First-principles data

Calculations on the (100) face of NbNi$_{2}$Al$_{5}$ (I4/mmm) (t$_{film}$ = 9.8 Å) with DFT-r2SCAN yield a vacuum work function of 4.51 eV.